According to r2SCAN+rVV10, MgB₂(101̄1)/Ca₂SnO₄(111) has a minimum interfacial distance of 1.43 Å and an interfacial dipole shift of 0.856 eV.
According to r2SCAN+rVV10, Ir(111)/Sb₂Te₃(0001) (remark: this method failed a lab check: work of separation) has a W_sep of 1.75 J m-2.
According to r2SCAN+U, double perovskite MoNiBa₂O₆ has a shear modulus μ of 77 GPa and an elastic modulus (E) of 195 GPa.
According to r2SCAN+rVV10 with HSE06 band edges, MgNb₂O₆(100)/SnWO₄(010) has a VBM of MgNb₂O₆ relative to SnWO₄ of -2.25 eV and a CBM of MgNb₂O₆ relative to SnWO₄ of 1.15 eV.